crystal & case & functional & remark & transition-state destabilisation relative to the clean surface, both energies referenced to the gas (positive = less stable) [eV] \\
\hline
reaction Rh(cod)(Cp)* → Rh(Cp)* + cod* on Rh(111) precovered with 5.1 H per nm² & 1.57 nm² cell, cod: 1,5-cyclooctadiene & rev-vdW-DF2 & this method missed its lab check on clean surfaces' barriers; DFT didn't follow the whole path; the clean surface's value is doubtful & -0.02 \\